Simulation summary

We ran r²SCAN+D4 on La₂Mg₅Si₃ [P4mm, no. 99] and found that its reflectance at 589 nm is 51.59 %, its refractive index at 589 nm is 3.419, its extinction coefficient at 589 nm is 2.953, its refractive index at 193 nm is 0.835 and its extinction coefficient at 193 nm is 2.096. We ran MACE-MPA-0 (machine-learned potential) on V₁₀Fe [C2/m, no. 12] and found that its lowest optical phonon at the zone centre (negative if imaginary) is 165.0 cm⁻¹. When Co₂Ni₂IrAl₅ [P2/m, no. 10] is calculated with SevenNet-l3i5 (machine-learned potential) (remark: without LO-TO splitting), the top optical phonon is 393 cm⁻¹. When CrSi [P213] (-1.5% biaxial strain in the (110) plane) is calculated with DFT (r2SCAN) (remark: doubtful: the average over energy may be far from the value at the Fermi level itself, and can even change the other way), the density of states within about 0.2 eV of the Fermi level is 0.952 states/eV per atom. We ran PET-OMat-S (machine-learned potential) on Au2Pb3 [P63/mmc] and found that its lowest optical phonon at the zone centre (negative if imaginary) is 21.54 cm⁻¹. In experiments on Pd0.5Co0.5 (alloy) at ambient pressure, the band gap is 0 eV (metallic, no gap). We ran DFT-PBEsol on CoPd [Pmma, no. 51] (at p = 20 GPa) and found that its calculated band gap is 0.0 eV. We ran GAM on TaCu₃Al₂ [P6₃/mmc, no. 194] and found that its density of states within about 0.4 eV of the Fermi level is 0.393 states/eV per atom. When ScCrIr6 [P4/mmm] is calculated with SevenNet-l3i5 (machine-learned potential), the energy of formation is -0.4 eV per atom. We ran HISS on Tl₂FeSe₂ [Ibam, no. 72] (remark: not the ground state) and found that its largest spin moment on one atom is 3.618 μB. We ran BEEF-vdW on CrNi₅Cu₂ [I4/mmm, no. 139] and found that its density of states within about 0.2 eV of the Fermi level is 1.249 states/eV per atom, its spin polarisation near the Fermi level is 30.27 % and its largest spin moment on one atom is 1.822 μB. When Li₂N₂C₂SO [Pm, no. 6] is calculated with SevenNet-l3i5+D3(BJ) (machine-learned potential), the shear modulus (Hill average) is 9.61 GPa, the Young's modulus (Hill average) is 25.21 GPa, the Poisson's ratio (Hill average) is 0.311, the longitudinal speed of sound in a polycrystal is 4.674 km/s, the transverse speed of sound in a polycrystal is 2.447 km/s and the elastic Debye temperature is 332.4 K. We ran MS-PBEl on Mn₂HfTeO₈ [Cmmm, no. 65] and found that its volume is 11 Å³ per atom.